First-principles data

Q: What does LAK on r2SCAN geometries give for β-Ga2O3 (C2/m) with Ge on 4.17% of the Ga sites (1.6×10²¹ cm⁻³) (periodic array of neutral dopants, site beside 4 O, at the undoped r2SCAN lattice, site symmetry m, no spin-orbit coupling) (remark: not checked against measurements; another form is close in energy, and other methods may prefer it)?
A: The height of the Fermi level above the conduction band bottom for rigid-band doping of the pure crystal to the same free-electron density is 1.339 eV and the electronic density of states at E_F from the undoped band structure, rigidly filled with the same number of conduction electrons is 2.3e+21 per eV per cm³.

Task: estimate the TASK on r2SCAN geometries result for GaAs (F-43m) with Se on 1.56% of the As sites (3.4×10²⁰ cm⁻³) (periodic array of neutral dopants, at the undoped r2SCAN lattice, no spin-orbit coupling) (remark: not checked against measurements; the sampled k-points may miss some valleys).
Answer: Fermi level relative to the conduction band minimum of the undoped host at the same electron concentration with a jellium background 0.538 eV

Q: What does TASK on r2SCAN geometries give for F-43m 3C-SiC with N impurities filling 3.7% of the C sites (N_N = 1.8×10²¹ cm⁻³) (periodic array of neutral dopants, at the undoped r2SCAN lattice, no spin-orbit coupling) (remark: not checked against measurements)?
A: The Fermi level relative to the conduction band minimum of the undoped host at the same electron concentration with a jellium background is 0.766 eV.

Task: estimate the LAK on r2SCAN geometries result for ZnO (P63mc) with Hf on 1.39% of the Zn sites (5.9×10²⁰ cm⁻³) (periodic array of neutral dopants, at the undoped r2SCAN lattice, no spin-orbit coupling) (remark: not checked against measurements).
Answer: Fermi energy measured from the bottom of the conduction band 1.175 eV